Calculated properties

HSE06 hybrid DFT predicts that Na₄SrHg₃F₁₂ (Im3̄) has a calculated band-gap energy of 4.0 eV. r2SCAN meta-GGA gives YMg₅Pt (Cmcm) an ε_1 at 633 nm of -15 and an imaginary permittivity ε″ at 633 nm of 16. r2SCAN meta-GGA gives V₂CoPt₃ (Cmmm) a partial DOS of V 3d states at E_F per eV and V atom of 1.03, a partial DOS of Co 3d states at E_F per eV and Co atom of 0.99 and a partial DOS of Pt 5d states at E_F per eV and Pt atom of 0.28. r2SCAN meta-GGA gives La₃Co (Pnma) a second-order elastic constant C44 of 7.8 GPa, a second-order elastic constant C55 of 15.7 GPa and a second-order elastic constant C66 of 12.6 GPa. r²SCAN+rVV10 gives AmS₂Cl₂ (C2/m) a calculated smallest direct gap of 0.40 eV and a calculated band-gap energy (incl. SOC) of 0.14 eV. r2SCAN meta-GGA predicts that Pb₄Cu(SO₄)₂(OH)₆ (P1̄) has a second-order elastic constant C24 of 0.6 GPa, a second-order elastic constant C25 of 3.1 GPa, a second-order elastic constant C26 of -7.2 GPa, a second-order elastic constant C34 of 0.5 GPa, a second-order elastic constant C35 of -0.5 GPa and a second-order elastic constant C36 of -1.9 GPa. r²SCAN+rVV10 predicts that Cs3Ta2S11 (P21/c) has an occupation n_5p per Cs atom of 6.0, a Cs 5p-band center vs. VBM (occupied states) of -7.97 eV, an occupation n_5d per Ta atom of 3.7, an occupation n_3p per S atom of 4.4 and a S 3p-band center vs. VBM (occupied states) of -2.99 eV. r2SCAN meta-GGA gives Mg₄In₅Bi₂ (P1̄) a partial DOS of In 5s states at E_F per eV and In atom of 0.10, a partial DOS of In 5p states at E_F per eV and In atom of 0.41, a partial DOS of Bi 6s states at E_F per eV and Bi atom of 0.033 and a partial DOS of Bi 6p states at E_F per eV and Bi atom of 0.45. r²SCAN with spin–orbit coupling gives PZT 80/20 (Pb₅Zr₄TiO₁₅) (Cm) a band gap E_g including spin-orbit coupling (r2SCAN) of 3.12 eV. r²SCAN shifted to the HSE06 gap predicts that Bi(SeO3)Cl (Pnma) has an index of refraction along a at a wavelength of 589 nm of 2.06, a n (E ∥ b, λ = 589 nm) of 2.17 and a refractive index n_c at 589 nm of 2.09. r2SCAN meta-GGA gives Au5Ga (P21/m) a bare plasma frequency ω_pl of 6.04 eV, an rms band velocity at the Fermi level of 9.88 ×10⁵ m/s, a λ × ρ_0 of 14.0 ×10⁻¹⁶ Ω m², a lowest plasma frequency ω_p of 5.72 eV, a largest intraband plasma frequency of 6.56 eV and a resistivity–mean free path product along the best axis of 11.9 ×10⁻¹⁶ Ω m². r²SCAN+rVV10 gives LaAuSnS (R-3m) an enthalpy of formation of -1.2 eV per atom. r2SCAN meta-GGA gives CsKZnSn (P2₁/m) an enthalpy of formation of -0.3 eV per atom. r2SCAN meta-GGA gives NbRu6Al5 (Immm) an Im ε_inter at ħω = 3 eV of 19 and an Im ε_inter at ħω = 5 eV of 8.6. r2SCAN meta-GGA predicts that LaMgAg₂Au₄ (R3̄m) has an unscreened Drude plasma frequency ħω_p of 5.11 eV, a minimum unscreened ħω_p over polarizations of 3.79 eV, a localized surface plasmon resonance quality factor −ε_1/ε_2 at 633 nm of 0.73, a solar absorptance of an opaque sample of 31 %, a daylight transmittance of a 10 nm film of 28 % and a bandwidth of hyperbolic dispersion of 0.00 eV. r2SCAN meta-GGA predicts that RhCu₁₄Zn (Amm2) has a mean atoms-in-molecules (AIM) basin volume for Rh of 15.6 Å^3, a mean atoms-in-molecules (AIM) basin volume for Cu of 11.5 Å^3 and a mean atoms-in-molecules (AIM) basin volume for Zn of 11.1 Å^3. r2SCAN meta-GGA predicts that Sr2PdCuAs4 (Amm2) has an occupation n_4d per Pd atom of 9.3, an occupied Pd 4d band center relative to the Fermi level of -3.65 eV, an occupation n_3d per Cu atom of 9.7, an occupied Cu 3d band center relative to the Fermi level of -3.31 eV, an occupation n_4s per As atom of 1.8 and an occupied As 4s band center relative to the Fermi level of -11.05 eV. r²SCAN+U predicts that TiV₃O₉ (Cc) has a hole mass along the b-axis of 5.0 m_e, a hole effective mass at 14° from the a axis of 6.7 m_e and a hole mass 14° off the ab-plane normal of 7.8 m_e. r2SCAN meta-GGA predicts that VCrRuSi (F4̄3m) has an enthalpy of formation of -0.5 eV per atom. r2SCAN meta-GGA gives Sc₂WSi₂ (P4/mbm) an absorptive part ε_2 of the interband dielectric function averaged from 800 to 2500 nm of 30. HSE06 hybrid DFT predicts that Ba₂CdPuO₆ (P2₁/c) has a calculated smallest direct gap of 2.74 eV. r2SCAN meta-GGA predicts that Nb₆V₃Ni₃C₂ (Imm2) has a nearest-neighbour Nb–C distance of 2.15 Å, a nearest-neighbour V–Ni distance of 2.38 Å and a smallest vanadium–vanadium separation d_min of 2.53 Å. r²SCAN+rVV10 gives KNp₂S₄ (P2/m) an average Bader charge of K of 0.83 e, an average Bader charge of Np of 1.97 e and an average Bader charge of S of -1.19 e. r2SCAN meta-GGA gives ScHf₅N₆ (C2/m) an enthalpy of formation of -2.0 eV per atom.